Q: What does r²SCAN+D3(BJ)-ATM give for As substituting for S (site 2 of 2) in CdHg3S2Te2 (R3m) (12.5% As)?
A: The calculated E_gap (HOMO-LUMO) is 0.000 eV.

Task: estimate the HSE06 hybrid DFT result for Cd substituting for Bi (3-fold site) in pilsenite (Bi4Te3) (R-3m) (1 in 16).
Answer: calculated E_gap (HOMO-LUMO) 0.000 eV

Task: estimate the r2SCAN meta-GGA result for the point defect V_P⁰ (site 1 of 2) in Ga3NP2 (R3, No. 146) (24-atom cell).
Answer: calculated E_gap (HOMO-LUMO) 0.000 eV

Q: What does rVV10 give for the point defect V_Ga⁰ (next to 1 In and 3 Se) in InGa2TeSe2 (P3m1, No. 156) (48-atom cell) (remark: doubtful: the moment doesn't fit the electron count, so bands are partly filled on this k-mesh)?
A: The calculated E_gap (HOMO-LUMO) is 0.000 eV.

Task: estimate the r²SCAN50 result for the point defect Pb_As (site 1 of 2) in Rb2As2SSe3 (P1, No. 1) (1 in 8).
Answer: calculated E_gap (HOMO-LUMO) 3.469 eV, net magnetic moment of the simulation cell (spin only) 1 μ_B and largest on-site spin moment 0.205 μ_B

Task: estimate the TM result for the point defect Na_Sn in rock-salt SnTe (1 in 16).
Answer: calculated E_gap (HOMO-LUMO) 0.000 eV

Task: estimate the HSE06 hybrid DFT result for Ge substituting for Ga (site 2 of 5) in In2Ga5As2Sb5 (P1) (1 in 10).
Answer: calculated E_gap (HOMO-LUMO) 0.000 eV

Task: estimate the DFT (PBEsol) result for the point defect O_i⁰ in ordered NbAs0.125P0.875 (P1, No. 1) (32-atom cell).
Answer: calculated E_gap (HOMO-LUMO) 0.000 eV